Simulation summary

Within HSE06 hybrid DFT, the point defect Os_Sn in rutile SnO₂ in P4₂/mnm, tetragonal (charge +1, spin 3/2, about D2h symmetry, nucleus: O with 1 Os at 1.96 Å and 2 Sn at 2.11 to 2.13 Å, 1.96 Å from the atom with the most spin, mean of 4 alike) is found to have a principal ¹⁷O hyperfine value (smallest in size) of -1.14 MHz, a principal ¹⁷O hyperfine value (middle in size) of 4.49 MHz, a principal ¹⁷O hyperfine value (largest in size) of -12.2 MHz and a core-polarization part of the isotropic ¹⁷O hyperfine coupling of 4.60 MHz. The point defect Ruᵢ in sapphire (Al₂O₃) (charge +1, spin 1/2, about Ci symmetry, nucleus: O with 4 Al at 1.89 to 2.13 Å and 1 Ru at 2.08 Å, 2.08 Å from the atom with the most spin, mean of 4 alike) was studied in HSE06 hybrid DFT, where its principal ¹⁷O hyperfine value (smallest in size) equals -3.84 MHz, its principal ¹⁷O hyperfine value (middle in size) equals -4.07 MHz, its principal ¹⁷O hyperfine value (largest in size) equals -8.62 MHz and its core-polarization part of the isotropic ¹⁷O hyperfine coupling equals 0.15 MHz. Within HSE06 hybrid DFT, the point defect Au_Ga in monoclinic Ga₂O₃ (charge +1, spin 1/2, on the Ga site with 6 O at a mean 2.00 Å, about C1 symmetry, nucleus: O with 3 Ga at 1.87 to 2.05 Å and 1 Au at 2.25 Å, 2.25 Å from the atom with the most spin) is found to have a principal ¹⁷O hyperfine value (smallest in size) of -43.6 MHz, a principal ¹⁷O hyperfine value (middle in size) of -43.8 MHz, a principal ¹⁷O hyperfine value (largest in size) of -141 MHz and a core-polarization part of the isotropic ¹⁷O hyperfine coupling of 27.4 MHz. Within HSE06 hybrid DFT, the point defect Rh_Ti in rutile TiO₂ in P4₂/mnm, tetragonal (charge +1, spin 1, about Cs symmetry, nucleus: O with 3 Ti at 1.93 to 1.98 Å, 3.53 Å from the atom with the most spin, mean of 2 alike) is found to have a principal ¹⁷O hyperfine value (smallest in size) of -0.27 MHz, a principal ¹⁷O hyperfine value (middle in size) of -1.18 MHz, a principal ¹⁷O hyperfine value (largest in size) of -2.72 MHz and a core-polarization part of the isotropic ¹⁷O hyperfine coupling of 0.81 MHz. The Ge_Si–Liᵢ complex in α-quartz SiO₂ in P3₂21, trigonal (charge 0, spin 1/2, about C1 symmetry, nucleus: O with 1 Si at 1.60 Å and 1 Ge at 1.81 Å, 1.81 Å from the atom with the most spin) was studied in HSE06 hybrid DFT (remark: this charge is never the stable one), where its principal ¹⁷O hyperfine value (smallest in size) equals -94.0 MHz, its principal ¹⁷O hyperfine value (middle in size) equals -94.9 MHz, its principal ¹⁷O hyperfine value (largest in size) equals -178 MHz and its core-polarization part of the isotropic ¹⁷O hyperfine coupling equals 21.5 MHz. Within HSE06 hybrid DFT, the Ta_Hf–Y_Zr complex in Hf1 O4 Zr1 in Pc, monoclinic (polar orthorhombic phase, Hf and Zr in alternate (001) planes, charge -1, spin 1/2, about C1 symmetry, nucleus: O with 1 Ta at 2.04 Å, 1 Zr at 2.14 Å and 1 Hf at 2.16 Å, 2.04 Å from the atom with the most spin) is found to have a principal ¹⁷O hyperfine value (smallest in size) of -3.41 MHz, a principal ¹⁷O hyperfine value (middle in size) of 7.33 MHz, a principal ¹⁷O hyperfine value (largest in size) of 8.31 MHz and a core-polarization part of the isotropic ¹⁷O hyperfine coupling of 0.96 MHz. Within HSE06 hybrid DFT, the F_O–Si_Hf complex in baddeleyite-type HfO₂ (charge 0, spin 1/2, on the O site with 3 Hf at a mean 2.08 Å, about C1 symmetry, nucleus: O with 1 Si at 1.72 Å and 3 Hf at 2.19 to 2.37 Å, 1.72 Å from the atom with the most spin) is found to have a principal ¹⁷O hyperfine value (smallest in size) of -38.5 MHz, a principal ¹⁷O hyperfine value (middle in size) of -38.7 MHz, a principal ¹⁷O hyperfine value (largest in size) of -57.6 MHz and a core-polarization part of the isotropic ¹⁷O hyperfine coupling of 4.13 MHz. Within HSE06 hybrid DFT, the point defect Mo_Ge in argutite (GeO₂) (charge +1, spin 1/2, about D2h symmetry, nucleus: O with 3 Ge at 1.85 to 1.92 Å, 4.5 Å from the atom with the most spin, mean of 4 alike) is found to have a principal ¹⁷O hyperfine value (smallest in size) of -0.19 MHz, a principal ¹⁷O hyperfine value (middle in size) of -0.20 MHz, a principal ¹⁷O hyperfine value (largest in size) of -1.39 MHz and a core-polarization part of the isotropic ¹⁷O hyperfine coupling of 0.21 MHz. Within HSE06 hybrid DFT, the F_O–Si_Zr complex in monoclinic ZrO₂ (charge 0, spin 1/2, on the O site with 4 Zr at a mean 2.21 Å, about C1 symmetry, nucleus: O with 3 Zr at 2.07 to 2.15 Å, 2.85 Å from the atom with the most spin) (remark: this charge is never the stable one) is found to have a principal ¹⁷O hyperfine value (smallest in size) of -23.5 MHz, a principal ¹⁷O hyperfine value (middle in size) of -23.6 MHz, a principal ¹⁷O hyperfine value (largest in size) of -31.5 MHz and a core-polarization part of the isotropic ¹⁷O hyperfine coupling of 1.51 MHz. Within HSE06 hybrid DFT, the point defect Rh_Zn in zincite (ZnO) (charge 0, spin 3/2, about C3v symmetry, nucleus: O with 4 Zn at 1.96 to 1.98 Å, 4.99 Å from the atom with the most spin, mean of 3 alike) is found to have a principal ¹⁷O hyperfine value (smallest in size) of -0.64 MHz, a principal ¹⁷O hyperfine value (middle in size) of -0.64 MHz, a principal ¹⁷O hyperfine value (largest in size) of -1.22 MHz and a core-polarization part of the isotropic ¹⁷O hyperfine coupling of 0.08 MHz. The Si_Hf–V_O complex in zircon-type HfSiO₄ (charge +1, spin 1/2, about Cs symmetry, nucleus: O with 1 Si at 1.63 Å and 2 Hf at 2.09 to 2.31 Å, 3.27 Å from the atom with the most spin, mean of 2 alike) was studied in HSE06 hybrid DFT (remark: this charge is never the stable one), where its principal ¹⁷O hyperfine value (smallest in size) equals -2.16 MHz, its principal ¹⁷O hyperfine value (middle in size) equals -2.31 MHz, its principal ¹⁷O hyperfine value (largest in size) equals -6.94 MHz and its core-polarization part of the isotropic ¹⁷O hyperfine coupling equals 1.03 MHz. The F_O–V_Mg complex in rock salt MgO (charge +1, spin 1, about Cs symmetry, nucleus: O with 6 Mg at 2.08 to 2.14 Å, 5.11 Å from the atom with the most spin, mean of 2 alike) was studied in HSE06 hybrid DFT (remark: HSE06, which gave the structure, may spread the hole too far), where its principal ¹⁷O hyperfine value (smallest in size) equals 1.56 MHz, its principal ¹⁷O hyperfine value (middle in size) equals 1.59 MHz, its principal ¹⁷O hyperfine value (largest in size) equals -6.35 MHz and its core-polarization part of the isotropic ¹⁷O hyperfine coupling equals 2.12 MHz.